First-principles data

arsenic dangling bond with two Ga neighbours and one Al neighbour plus an added F atom, near an Al2O3/GaAs(001) (As-terminated) interface, GaAs side of interface 2 with Al2O3 (lower GaAs(001) face, As-terminated), distance 1.0 Å by DFT-HSE06 (remark: one site in one model; the passivant doesn't stay bonded at the defect; the defect moves or rebonds away from this site; this method missed its lab check) => a_iso (75As, atom with the most spin, q = -1) 89.4 MHz